First-principles data

Task: estimate the PW6B95-D3(BJ)//ωB97X-D3(BJ) result for the exchange reaction RuHCl(CO)3(g) + AlH3(g) → RuH2(CO)3(g) + AlH2Cl(g) (remark: not checked against measurements).
Answer: reaction enthalpy at 298 K -69.2 kJ/mol

Q: What does HSE06 give for a Fe dopant on a Hf site in hafnium zirconate (HfZrO4) (space group Pc) (polar orthorhombic phase, Hf and Zr in alternate (001) planes, charge +1, spin 5/2, about C1 symmetry, nucleus: Fe with 6 O at 1.86 to 2.16 Å, part of the defect and with the most spin) (remark: transition-metal guests' couplings missed their lab check; a lower, rearranged state exists; the orbital term is left out, and may be large)?
A: The isotropic ⁵⁷Fe hyperfine coupling a is -11.9 MHz and the axial ⁵⁷Fe hyperfine coupling b (A∥ = a + 2b) is 2.40 MHz.

Q: What does BEEF-vdW on rescaled rev-vdW-DF2 geometries give for interstitial P in the subsurface region of the Si-terminated C49 TiSi2(021) surface (axes a < c < b, 1.2 P atoms/nm², most stable site 2.37 to 4.73 Å deep) (remark: the same calculation in rev-vdW-DF2 missed its lab check on pure metals; the real surface would probably be partly covered by its own adatoms; metastable, as a structure with a displaced host atom lies over 1 eV lower)?
A: The absorption energy (P taken from gaseous PH3 minus 3/2 H2, negative if exothermic) is 4.52 eV and the energy relative to P on the surface is 5.71 eV.

Q: What does LDA + Kubo-Greenwood on PBEsol geometries give for randomly distributed substitutional Ar on Al sites in copper dialuminide (CuAl2) (space group I4/mcm) (2.9 per 100 lattice sites, or 4% of the Al sites, atoms at rest, averaged over directions) (remark: many defects may have changed form on relaxing)?
A: The residual resistivity is 27.3 μΩ cm and the residual resistivity per defect concentration is 9.6 μΩ cm per % of sites.

Q: What does HISS give for a Ta dopant on a Ga site in zinc-blende gallium(III) phosphide (net spin 1 μB at charge +1 and 2 μB at charge 0)?
A: The mass-weighted displacement ΔQ between the charge states (+1/0) is 1.13 amu^½ Å and the largest displacement of an atom between the charge states (+1/0) is 0.03 Å.

Task: estimate the TASK result for Au-for-Si substitution near the SiO2/Si(001) interface (3.6 Å into the Si from interface 1) (remark: one site in one model; shallow levels aren't counted).
Answer: stable charge with the Fermi level at the VBM of Si 0.00 e and stable charge with the Fermi level at the CBM of Si -1 e

Q: What does r2SCAN+rVV10 give for a surface Ru atom (bonded to H and 9 Ru, and to 2 C of the adsorbate; 0.1 Å above the adsorbate-free surface's top heavy atom) beside intact adsorbed Ru(acac)3 on clean Ru(0001) surface (coverage 0.63 per nm²) (remark: partly dissociated, with a bond stretched by over 18%)?
A: The bond length Ru-H is 1.83 Å, the shortest bond length Ru-Ru is 2.61 Å, the longest bond length Ru-Ru is 2.77 Å, the shortest bond length Ru-C (to the adsorbate) is 2.43 Å and the longest bond length Ru-C (to the adsorbate) is 2.48 Å.

Q: What does r2SCAN give for a Ga atom (neighbours O at 1.98, 2.01, 2.03, 2.07 and 2.32 Å; H at 1.59 Å; nearest metal In at 3.20 Å; 1.59 Å from the defect) at interstitial H (charge -1; as H on metal; nearest metals Ga at 1.6 Å, Ga at 2.9 Å, In at 3.0 Å, Zn at 3.5 Å and Ga at 3.5 Å) in amorphous oxide with a metal composition of In:Ga:Zn = 3:2:1 (remark: not checked against measurements; a learned potential made the glass; usually not the lowest form at this charge; without the cell's charged background, about 0.2 eV higher per unit of positive charge; with the core hole its sign may differ)?
A: The initial-state Ga 1s binding-energy shift (relative to its element's mean in the defect-free film) is -0.27 eV and the initial-state Ga 1s binding-energy shift (relative to the same atom without the defect) is -0.32 eV.

Task: estimate the r2SCAN on r2SCAN+rVV10 geometries result for a surface Cu atom (bonded to 9 Cu, and to Mo of the adsorbate; 0.2 Å below the adsorbate-free surface's top heavy atom) beside the adsorbed product of the step MoF6 → MoF5* + F* on bare Cu(111) (coverage 1.14 per nm²) (remark: may be in another magnetic state; the product may have lower forms).
Answer: Bader charge of Cu (ground state) -0.10 e and Bader charge of Cu (with the core hole, counting its charge) 0.37 e

Q: What does PBEsol with a finer k-mesh on r2SCAN+rVV10 geometries give for an MFM capacitor at V = 0 (film: Pca21 Hf0.5Zr0.5O2 (001), both electrodes: ZrN (111) with N termination) (8 cation planes thick, ordered alloy, rock-salt ZrN strained to fit the film, abrupt single-domain model, polarization counted from cubic fluorite) (remark: the same calculation in HSE06 missed its lab check; the electrode is strained by up to 6.7%; an electrode reconstructed)?
A: The electron barrier (interface that the polarization points away from) is 0.59 eV, the electron barrier (interface that the polarization points toward) is 1.07 eV, the hole barrier (interface that the polarization points away from) is 3.48 eV and the hole barrier (interface that the polarization points toward) is 3.00 eV.

Task: estimate the ωB97X-D3(BJ) result for the transition state of the gas-phase insertion NiCl2 + SiCl2 → Ni(SiCl3)Cl (singlet path) (remark: spin-contaminated).
Answer: Ni-Cl distance (breaking bond) 2.25 Å, Ni-Cl Mayer bond order (breaking bond) 0.61, Ni-Si distance (forming bond) 2.59 Å, Ni-Si Mayer bond order (forming bond) 0.34, Si-Cl distance (forming bond) 2.31 Å and Si-Cl Mayer bond order (forming bond) 0.66

Task: estimate the ωB97M-V/SMD//B3LYP-D4 result for the W-O hydrolysis step in acidic wet etching of WO3 (modeled by the WO2(OH)-OWO2OH cluster) with aqueous H3O⁺ (1 further explicit water, etchant at 1 mol/L, hydrolysis) (remark: this method missed its lab check; in ωB97M-V/SMD it lies below a neighboring minimum, so is no barrier from that side; includes the metal's uptake of water; the metal may hold too few waters; with so few waters the separated reactants lie too high, so the etchant seems too reactive; forms with a further bridge, which can be much lower, were left out).
Answer: Gibbs energy of the transition state relative to the separated reactants (W-O breaks, 25 °C) 42.9 kJ/mol

Q: What does harmonic transition-state theory on optB88-vdW//rev-vdW-DF2 give for the splitting of adsorbed SiF2I2 into adsorbed SiF2I and one iodine adatom on the silicon-terminated (10-11) plane of hexagonal MoSi2 (remark: the same calculation in rev-vdW-DF2 missed its lab check on barriers)?
A: The log10 of the forward rate constant in s⁻¹ (200 °C) is 8.1, the log10 of the forward rate constant in s⁻¹ (300 °C) is 8.8, the log10 of the forward rate constant in s⁻¹ (400 °C) is 9.4 and the log10 of the reaction probability per collision from the gas (300 °C) is -2.8.

Q: What does rev-vdW-DF2 give for BH2OC(CF3)(CHC(CF3)(O)) adsorbed on Ir(111) (remark: this method missed its lab check; a bond is so stretched that an adsorbate may be little more than its pieces; a lower, chelated state may have been missed; some starts fell apart, so it may be short-lived)?
A: The adsorption energy (negative if bound) is -2.24 eV.

Task: estimate the transition-state theory on rev-vdW-DF2//r2SCAN+rVV10 result for the reaction In-O-H* + ZrCl4 → In-O-ZrCl3* + HCl (next cycle's ligand exchange; following O-H* + InMe3 → O-InMe2* + CH4 and then O-InMe2* + H2O → O-InMe(OH)* + CH4 and then O-InMe(OH)* + H2O → O-In(OH)2* + CH4; the grafted In is bonded to one O and one OH of the surface) on α-cristobalite SiO2(101) with 4.9 single silanols per nm² (1.63 nm² cell) (remark: r2SCAN+rVV10 missed its lab check on barriers; a lower path may exist; the products lie above the transition state; the starting surface has a lower form).
Answer: log10 of the rate constant of crossing the barrier in s⁻¹ (from the adsorbed state, 100 °C) -0.5, log10 of the rate constant of crossing the barrier in s⁻¹ (from the adsorbed state, 200 °C) 2.4, log10 of the rate constant of crossing the barrier in s⁻¹ (from the adsorbed state, 300 °C) 4.4 and log10 of the rate constant of crossing the barrier in s⁻¹ (from the adsorbed state, 400 °C) 5.7

Q: What does DD-r2SCAN give for an Ag dopant on a Si site in 3C-carborundum (net spin 3 μB at charge 0 and 2 μB at charge -1) (remark: the spin is unsure; such values missed their lab check)?
A: The vertical emission energy if radiative (electron capture at charge 0) is 0.56 eV, the vertical photoionization energy (electron release from charge -1) is 1.08 eV, the vertical emission energy if radiative (hole capture at charge -1) is 1.52 eV and the vertical photoionization energy (hole release from charge 0) is 2.05 eV.